Simulation summary

At the DFT-LDA level, perovskite SrZrO3 with 1 W substituting for Zr and 1 Sr vacancy per 8 formula units (most stable configuration found, fully relaxed, P1 symmetry, pseudocubic a ≤ b ≤ c) (remark: not checked against measurements) shows a lattice constant a of 4.022 Å, a lattice constant b of 4.028 Å, a lattice constant c of 4.050 Å, a volume per formula unit of 65.61 Å³, a mean bond angle at the anions that join octahedra of 157.4 degrees and a largest deviation of a cell angle from 90° of 0.3 degrees. According to DFT-LDA, sphalerite-type AlN with Mg and V occupying 25% and 12.5% of the cation sublattice, respectively (cell and ions relaxed to zero stress, single Al30Mg12V6N48 SQS cell) (remark: not checked against measurements) has a lattice constant a of 4.427 Å. At the DFT-LDA level, Be-alloyed rock-salt MgO containing 4 Be in place of Mg per 16 formula units (single SQS, (111) film on TiN (in-plane lattice clamped), space group P1, a ≤ b ≤ c (pseudocubic)) (remark: not checked against measurements; for one orientation of the dopants; the film keeps a shear from its dopants' order) shows a lattice constant a of 4.142 Å, a lattice constant b of 4.147 Å and a lattice constant c of 4.170 Å. At the DFT-LDA level, Si-doped layered hexagonal Al0.75Sc0.25N with charge-compensating cation vacancies (Si on 6.25%, vacancies on 2.08% of cation sites), layers held flat (in-plane cell vectors of the wurtzite phase's (0001) plane scaled by 0% biaxial strain, one special quasi-random Al32Sc12Si3N48 cell) (remark: not checked against measurements) shows a lattice constant a of 3.194 Å and a lattice constant c of 4.421 Å. At the r²SCAN level, layered hexagonal (held flat) AlN with Be on 25% of the cation sites and Ge on 25% of the cation sites (stress-free, one quasi-random Al24Be12Ge12N48 cell) (remark: not checked against measurements) shows a lattice constant a of 3.172 Å and a lattice constant c of 4.422 Å. According to r²SCAN, rock salt ZnO with Sn on 2.08% of the cation sites and compensating vacancies on 2.08% of the cation sites (stress-free, one quasi-random Zn46SnO48 cell) (remark: not checked against measurements) has a lattice constant a of 4.274 Å. According to r2SCAN+rVV10, polar orthorhombic (Pca21) Hf0.5Zr0.5O2 with Se on 1.56% of the anion sites (stress-free, one quasi-random Hf16Zr16O63Se cell) (remark: not checked against measurements) has a lattice constant a of 5.263 Å, a lattice constant b of 5.070 Å and a lattice constant c of 5.089 Å. According to r²SCAN, cation-codoped polar orthorhombic ZrO2 containing Sr (6.25% of cation sites) and W (6.25% of cation sites) (cell and ions relaxed to zero stress, single Zr28Sr2W2O64 SQS cell) (remark: not checked against measurements) has a lattice constant a of 5.308 Å, a lattice constant b of 5.103 Å and a lattice constant c of 5.129 Å. According to GGA-PBEsol, sphalerite-type GaN with Sr and Hf occupying 4.17% and 4.17% of the cation sublattice, respectively (cell and ions relaxed to zero stress, single Ga44Sr2Hf2N48 SQS cell) (remark: not checked against measurements) has a lattice constant a of 4.557 Å. According to DFT-LDA, (La, Sc) co-substituted perovskite CaTiO3 (4 La on Ca sites and 4 Sc on Ti sites per 8 formula units) (single quasirandom supercell with P1 symmetry at zero stress, pseudocubic axes a, b, c from shortest to longest) (remark: not checked against measurements) has a lattice constant a of 3.880 Å, a lattice constant b of 3.891 Å, a lattice constant c of 3.893 Å and a volume per formula unit of 58.77 Å³. At the DFT-LDA level, GaN, layered hexagonal, buckling suppressed by constraint, cation-site dopants Be (25%) and Ge (25%) (cell and ions relaxed to zero stress, single Ga24Be12Ge12N48 SQS cell) (remark: not checked against measurements) shows a lattice constant a of 3.144 Å and a lattice constant c of 4.740 Å. According to GGA-PBEsol, zinc blende ZnO with Al on 4.17% of the cation sites and compensating vacancies on 2.08% of the cation sites (stress-free, one quasi-random Zn45Al2O48 cell) has a lattice constant a of 4.537 Å.